compound	space group	case	method	remark	result
Ga2InAsS3	Cm	-	HSE06	-	calculated electronic band gap 1.5 eV
trigonal In3PSb2	P3m1, no. 156	-	LDA	without LO-TO splitting	highest Γ-point phonon frequency 301 cm⁻¹
tetragonal Ag2CdI4	I-42m, no. 121	+2.4% biaxial strain in the (100) plane	GFN1-xTB (tight binding)	-	strain energy per atom 1.885 meV per atom; mean in-plane stress σ∥ (positive = tensile) 0.325 GPa
tetragonal Hg2SSe	I41/amd, no. 141	at 2 GPa	HSE06	without LO-TO splitting	highest Γ-point phonon frequency 233 cm⁻¹
monoclinic Cd2Hg2ZnSe5	Cm, no. 8	-	Stillinger-Weber (force field)	-	bulk elastic modulus 55 GPa
monoclinic BeCu2BrCl3	Cm, no. 8	-1.6% biaxial strain in the (010) plane	RS-DDH	-	calculated minimum direct band gap 4.880 eV
tetragonal MnPtNi2	P4/mmm, no. 123	-	HSE06	-	polycrystalline transverse sound velocity 2.338 km s⁻¹; elastic-constant Debye temperature TD 328.6 K
orthorhombic InGa2Zn	Pmmm, no. 47	-	r2SCAN	-	D(E) averaged from about 0.2 eV below to about 0.2 eV above EF 0.346 states/eV per atom; average band velocity magnitude at EF 10.42 10⁵ m/s; Drude ħω_p (rms average over x, y and z) 9.063 eV; ⟨ρλ⟩ (orientational average) 8.450 10⁻¹⁶ Ω m²